Computed values

Q: What does DFT-r2SCAN give for BiHoNi (space group F-43m, no. 216)?
A: The highest LO frequency of the IR-active modes is 179 cm^-1.

Task: estimate the DFT-r2SCAN result for Ti2O(PO4)2·2H2O (space group P-1).
Answer: highest LO frequency of the IR-active modes 3715 cm^-1

Q: What does r²SCAN and r²SCAN+rVV10 give for anorpiment (As2S3) (space group P-1, no. 2)?
A: The highest LO frequency of the IR-active modes is 392 cm^-1.

Task: estimate the DFT-PBEsol result for orthorhombic Gd2O5Ti.
Answer: highest LO frequency of the IR-active modes 860 cm^-1

Task: estimate the DFT-r2SCAN result for Ba2O4Si (space group P21/m, no. 11).
Answer: highest LO frequency of the IR-active modes 955 cm^-1

Q: What does r²SCAN and r²SCAN+rVV10 give for F2OPt (space group Pca21, no. 29)?
A: The highest LO frequency of the IR-active modes is 717 cm^-1.

Q: What does r²SCAN+U and HSE06 give for CrS4TiZn (space group Imma, no. 74)?
A: The highest LO frequency of the IR-active modes is 409 cm^-1.

Task: estimate the PBEsol+U result for double perovskite Ba2MnWO6 (space group Fm-3m).
Answer: highest LO frequency of the IR-active modes 706 cm^-1